DFT results

PBEsol+SOC gives a Gd atom occupying a Sc lattice site (Gd<sub>Sc</sub>) in thortveitite (Sc<sub>2</sub>Si<sub>2</sub>O<sub>7</sub>) in #12 (1 of 8 replaced) a total magnetization of the cell of 6.955 μB, a max. atomic spin moment m<sub>s</sub> of 6.742 μB and a maximum on-site orbital magnetic moment (absolute value) of 0.015 μB.